Computed values

* gas-phase dissociative electron attachment e⁻ + NEt → CH3CHN⁻ + H, parent molecule: ethylnitrene: B2GP-PLYP-D3(BJ)//ωB97X-D3(BJ) (remark: not checked against measurements) minimum energy thermochemically required for the reaction at 0 K 0.65 eV
* Ir(acac)(CO)2 adsorbed on Ir(111) precovered with 2.5 acac per nm², 1.61 nm² cell, acac: acetylacetonate: rev-vdW-DF2 (remark: a rough estimate, and no saddle; the path's top lies elsewhere) penetration energy of the molecule through the preadsorbed layer vs. gas phase 0.91 eV
* bare Si(100), with buckled dimers (p(2×2)), reaction Si3H8 → Si2H5* + SiH3*, 1.18 nm² cell: HSE06-D3(BJ)//r²SCAN+rVV10 (remark: not checked against measurements) E(adsorbed products) − E(separated reactants) -2.80 eV
* (CH$_{3}$)$_{3}$CNH$_{2}$* on the N-terminated ε-TaN(10-11) surface: RPBE//rev-vdW-DF2 (remark: the same calculation in rev-vdW-DF2 missed its lab check) E$_{ads}$ (negative if bound) -1.05 eV, E$_{f}$ [CH$_{4}$(g)/NH$_{3}$(g)/H$_{2}$(g) reference] 2.28 eV
* amorphous HfO$_{2}$ with 6.7×10¹⁴ OH/cm², reaction O-H* + MoCl5 → O-MoCl4* + HCl at a full inhibitor layer of 3-hexyne (bound by hexyne + H* → C6H11*; 2.5 per nm²), 1.19 nm² surface unit cell: HSE06-D3(BJ)//r²SCAN+rVV10 (remark: not checked against measurements; an unconfirmed saddle; one patch of a glass that a learned potential made) saddle-point energy relative to the isolated reactants -0.39 eV, change in transition-state energy due to the inhibitor (inhibited − uninhibited, most favorable site on each) 1.97 eV
* Mo(110) with one threefold-site O atom per two top-layer Mo atoms (2×1 periodicity), C atom (bonded to O and W; one of 5 alike) of intact adsorbed W(CO)6, coverage 0.89 × 10¹⁴ cm⁻²: r²SCAN+rVV10 (remark: at best metastable, as a reacted form is lower) bond length d(C-O) 1.15 Å, bond length d(C-W) 2.01 Å, height along the surface normal, measured from the adsorbate-free slab's topmost heavy atom 4.1 Å
* pristine am-InGaZnO$_{4}$ surface, Si atom (in H2ISi; bonded to 2 H and I, and to O of the surface) of reacted SiH2I2 (split into H2ISi (on O) and I (on Zn)), coverage 0.86 × 10¹⁴ cm⁻²: r²SCAN on r²SCAN+rVV10 geometries (remark: one small patch, and a learned potential made the glass; other products may be lower) net Bader charge of the silicon atom in the ground state 2.67 e, Bader charge of Si with the core hole (hole charge included) 1.85 e, Bader electrons gained by the adsorbate upon core-hole creation (overestimates the charge transfer) 0.29
* amorphous SiO$_{2}$ with 4.1×10¹⁴ OH/cm², pentakis(dimethylamido)tantalum adsorbed, 1.45 nm² surface unit cell: r²SCAN+rVV10 (remark: not checked against measurements; one patch of a glass that a learned potential made; the slab has a lower form) adsorption energy for molecular (undissociated) adsorption, negative if favourable -1.24 eV
* molecular O$_{2}$ trapped interstitially in an amorphous In/Ga/Zn oxide, In:Ga:Zn = 1:1:2, void-adjacent site where it sits as triplet O$_{2}$ in charge state 0, one O not bonded to any metal, the other bonded to Zn at 2.46 Å: HISS (remark: a learned potential made the glass; not checked against measurements, and a related check on crystals missed; one site in one model) (-2/0) charge transition level below the CBM 0.75 eV, (-1/0) charge transition level below the CBM 0.82 eV, (-2/-1) charge transition level below the CBM 0.68 eV
* free pair of neutral beryllium and strontium atoms, lowest-energy state found, μ > 0 for Sr(δ+) polarity: scalar-relativistic r²SCAN permanent dipole moment (PDM) at R = 0.8 Å 3.90 D, permanent dipole moment (PDM) at R = 0.9 Å 4.52 D, permanent dipole moment (PDM) at R = 1 Å 4.99 D, permanent dipole moment (PDM) at R = 1.1 Å 5.33 D, permanent dipole moment (PDM) at R = 1.2 Å 5.49 D, permanent dipole moment (PDM) at R = 1.3 Å 5.38 D
* the reaction cyclo[CH(SiI2)CHCHCHCH]* → cyclo[CH(SiI)CHCHCHCH]* + I* on Si-terminated TaSi2(10-12): RPBE//rev-vdW-DF2 (remark: the surface itself rearranges) activation energy from the adsorbed reactant 0.24 eV
* amorphous SiOCN network in which 11% of the atoms are hydrogen (simulation cell Si$_{40}$O$_{40}$N$_{18}$C$_{10}$H$_{14}$), reaction Si-C + H2 → Si-H + H-C of one molecule with one Si-C bond, at one 1.98 Å bond picked for a low transition state, with the attacked Si bonded to 2 O, 1 N and 1 C, and the leaving C to 2 H and 2 Si at angles of 97°, 109° and 140° to the bond: r²SCAN+rVV10 (remark: the glass is a bond-switching model; other bonds change too) transition-state ΔZPE with respect to the free molecule and the bare glass 0.12 eV
* amorphous Al2O3 on amorphous InGa3Zn2O8, Hf on Ga's site with added H (charge +2; 2.5 Å into the amorphous InGa3Zn2O8 from the interface; nearest its centre are O at 1.9 Å, H at 1.9 Å and Hf at 1.9 Å) in a stack: PBEsol on HSE06 geometries (remark: atoms' shifts narrowly missed their lab check; one small model of the interface; includes a wider rearrangement of the stack) defect-induced initial-state O 1s binding-energy shift for one atom 4.0 Å from the defect center (higher-valued of 2 site types at that distance) 0.75 eV, change in initial-state Zn 2p binding energy caused by the defect at one atom 4.2 Å from its centre 0.39 eV, change in initial-state Zn 2p binding energy caused by the defect at one atom 4.4 Å from its centre 0.29 eV, change in initial-state O 1s binding energy caused by the defect at one atom 4.5 Å from its centre 0.18 eV, change in initial-state Zn 2p binding energy caused by the defect at one atom 4.8 Å from its centre 0.66 eV
* gas-phase dissociative ionization e⁻ + GeH3(iBu) → GeH3⁺ + iBu + 2 e⁻: ωB97M-V//ωB97X-D3(BJ) (remark: not checked against measurements) minimum energy thermochemically required for the reaction at 0 K 11.09 eV
* zinc-blende BP (F-43m), vacancy on B's site, charge -3, no free-carrier scattering, 1e20 defects/cm³: PBEsol (partly with r²SCAN force constants) + T-matrix and Boltzmann transport (remark: the same calculation in r2SCAN missed its lab check on dopants that give free carriers; from a small supercell, whose images affect the defect strongly; a lower structure may have been missed; this charge state may not be the stable one) phonon thermal conductivity k$_{ph}$ at 300 K for a Casimir length of 20 nm 23.6 W/mK, phonon thermal conductivity k$_{ph}$ at 300 K for a Casimir length of 100 nm 47.7 W/mK, phonon thermal conductivity k$_{ph}$ at 300 K for a Casimir length of 1000 nm 84.8 W/mK
* isolated slab with 8 metal-atom layers built from bulk P42/nmc Hf$_{0.5}$Zr$_{0.5}$O$_{2}$ in the (112) orientation, planes indexed in a 3.6 × 3.6 × 5.2 Å lattice, alternating hafnium and zirconium planes, oxygen adatoms bound as peroxide at 3 per 37 Å² on each face: LDA on r²SCAN+rVV10 geometries (remark: not checked against measurements) E(parent bulk) − E(monoclinic P21/c bulk) 84.7 meV per cation